Simulation summary

r²SCAN run on YPd2Be2 in I4/mmm finished: volume = 15.1 Å3/atom
PBE run on RbPbLuF6 in Cmc21 finished: volume = 16.4 Å3/atom